First-principles data

crystal & space group & case & functional & remark & result \\
\hline
rutile GeO2 & P42/mnm & Rh on Ge's site, in its lowest form at each charge & hybrid DFT (HSE06) & the supercell may bias an open shell's anisotropy; not checked against measurements & slope of the formation energy with tensile biaxial strain in the (001) plane (charge +1, Fermi level at the valence band top) -34 meV/%; slope of the formation energy with tensile strain under uniaxial stress along [100] (charge +1, Fermi level at the valence band top) -9 meV/% \\
interstitial Sn atom in a-SiC:H with 42% H & - & for q = 0, averaged over cells with only the lowest-energy site of each counted & HSE06 on r2SCAN geometries & not checked against measurements; the glass is a bond-switching model & solution energy (against a free Sn atom) -1.12 eV \\
Pb on free-standing graphene with an O_4 divacancy (O substituting rim carbons) & - & - & RPBE on r2SCAN+rVV10 geometries & the same calculation in r2SCAN+rVV10 missed its lab check; the highest hop lies on one face, not in the crossing & energy relative to the free atom (at the transition state for passing through) 1.73 eV; energy relative to an adatom on the pristine sheet (at the transition state for passing through) 1.70 eV \\
Si(110) with adsorbed H covering the rest of the surface & - & band of the Si-H stretch of SiH bonded to three Si (2 modes per cell) at the reacting site after the step SiHCl3(g) → SiHCl2* + Cl* (at two bonded surface atoms (bare Ge and bare Ge)), in-plane cell area of 1.3 nm² & DFT (PBEsol) & the product may have lower forms & mean length of the stretching bonds 1.504 Å \\
single Li adatom on free-standing pristine graphene under 2% biaxial tensile strain & - & - & RPBE on r2SCAN+rVV10 geometries & the same calculation in r2SCAN+rVV10 missed its lab check & binding energy (at its deepest site, against the free atom, positive if bound) 1.22 eV; energy relative to the free atom (at the transition state for passing through) 5.54 eV \\
TaCl2* + CH3* formation from Ta(CH3)Cl2* on the (10-11) plane of ε-TaN with a terminating N layer & - & - & optB88-vdW//rev-vdW-DF2 & the same calculation in rev-vdW-DF2 missed its lab check & activation barrier from the adsorbed reactant 0.79 eV \\
adsorbate-free RuO2(110) & - & ordered monolayer of the thiol C6H6S (R-SH → RS* + H*, R = phenyl, H* on a surface anion), 3.4 molecules/nm², 2 per cell & rev-vdW-DF2 & this kind of calculation missed its lab check; r2SCAN+rVV10's magnetism here may be an artefact; without spin, though the layer may be magnetic & monolayer thickness (from the uncoated surface's top atom to the molecules', not counting H) 4.2 Å \\
monoclinic zirconia & - & Ta–Y complex (Ta_Zr–Y_Zr), charge -1, spin 1/2, about C1 symmetry, nucleus: Zr with 7 O at 2.01 to 2.31 Å, 3.93 Å from the atom with the most spin & hybrid DFT (HSE06) & hardly checked against measurements for such a metal; the isotropic part is numerically unsure by about 3 MHz; the isotropic part lacks core polarization & principal ⁹¹Zr hyperfine value (smallest in size) 2.23 MHz; principal ⁹¹Zr hyperfine value (middle in size) 3.59 MHz; principal ⁹¹Zr hyperfine value (largest in size) 5.65 MHz \\
diamond (carbon) & - & Mg–N complex (Mg_C–N_C), charge -1, atom: Mg with 1 N at 1.81 Å and 13 C at 1.83 to 2.58 Å, part of the defect & r2SCAN ΔSCF & such values missed their lab check, which had only other elements; one k-point can split like atoms by about 0.3 eV; the frozen core may make Mg's shifts 10 to 20% too large & core-level Mg 2p binding-energy shift (relative to Mg on C's site at charge -2) 1.60 eV; initial-state part of the Mg 2p shift (relative to Mg on C's site at charge -2) 1.46 eV; final-state (screening) part of the Mg 2p shift (relative to Mg on C's site at charge -2) 0.14 eV \\
aqueous cleavage of the Si-Ge bond of SiH2-Ge on an edge of a ten-atom cage cut from silicon and capped with H, as on a (100) face, with Si elsewhere (a cluster model of SiGe) by HF2⁻ & - & associative pathway, 3 additional explicit waters, etchant concentration 1 mol/L & ωB97M-V/C-PCM//B3LYP-D4 & this method missed its lab check & Gibbs energy of the reactant complex relative to the separated reactants (25 °C) 38.1 kJ/mol; Gibbs energy of the first transition state relative to the separated reactants (Si-F forms, 25 °C) 59.3 kJ/mol; Gibbs energy of the first intermediate relative to the separated reactants (adduct, 25 °C) 45.9 kJ/mol; Gibbs energy of the second intermediate relative to the separated reactants (with the bond broken and a new group on the center, 25 °C) 59.9 kJ/mol; Gibbs energy of the third transition state relative to the separated reactants (H transfer, 25 °C) 68.5 kJ/mol; Gibbs energy of the product complex relative to the separated reactants (25 °C) -31.4 kJ/mol \\
an N vacancy near the interface of SiO2 on GaN(1-100) & - & 0.5 Å into the GaN from interface 1 & hybrid DFT (HSE06) & one site in one model; the defect moves or rebonds away from this site; includes a wider rearrangement of the stack; this method missed its lab check & transition level above valence band of GaN (+3/+1) 1.71 eV \\
Si dangling bond (backed by two O and one Si) with added CH3 near the interface of SiO2 on Si(001) (model 2) & - & depth in a-SiO2 = 0.9 Å, relative to interface 1 & HISS & one site in one model; shallow levels aren't counted; a lower structure may be missing; its depth differs with its charge & stable charge across the gap of Si 0.00 e \\